Computed values

Q: What does DFT-r2SCAN give for LiSr3RuO6 [R-3c]?
A: The volumetric mass density is 5.21 g cm⁻³, the decomposition energy ΔE_d (compound minus competing phases) is -64 meV per atom and the energy of cohesion is 5.22 eV atom⁻¹.

Q: What does DFT-r2SCAN give for LiIr3 [P63/mmc]?
A: The volumetric mass density is 17.97 g cm⁻³, the decomposition energy ΔE_d (compound minus competing phases) is 230 meV per atom, the energy of cohesion is 5.71 eV atom⁻¹ and the electronic DOS g(E_F) is 0.90 per eV per atom.

Task: estimate the DFT-r2SCAN result for LiPr4Sn8 [Pmm2].
Answer: volumetric mass density 7.05 g cm⁻³, decomposition energy ΔE_d (compound minus competing phases) 0 meV per atom and electronic DOS g(E_F) 0.37 per eV per atom

Task: estimate the DFT-r2SCAN result for Ca2ZrSi4O12 [P21/m, #11].
Answer: volumetric mass density 3.09 g cm⁻³, decomposition energy ΔE_d (compound minus competing phases) 12 meV per atom and energy of cohesion 6.57 eV atom⁻¹

Task: estimate the DFT-r2SCAN result for NaScTe2 [R-3m, #166].
Answer: volumetric mass density 4.63 g cm⁻³, decomposition energy ΔE_d (compound minus competing phases) -90 meV per atom and energy of cohesion 3.83 eV atom⁻¹

Q: What does DFT-r2SCAN give for Al5As3S3 [Pmm2, #25]?
A: The volumetric mass density is 3.01 g cm⁻³, the decomposition energy ΔE_d (compound minus competing phases) is 25 meV per atom and the energy of cohesion is 4.10 eV atom⁻¹.

Task: estimate the r²SCAN+rVV10 result for KInTe2 [I4/mcm].
Answer: volumetric mass density 5.01 g cm⁻³, decomposition energy ΔE_d (compound minus competing phases) -93 meV per atom and energy of cohesion 3.03 eV atom⁻¹

Task: estimate the r²SCAN+rVV10 result for P2S3 [C2/m].
Answer: volumetric mass density 2.60 g cm⁻³, decomposition energy ΔE_d (compound minus competing phases) 179 meV per atom and energy of cohesion 3.29 eV atom⁻¹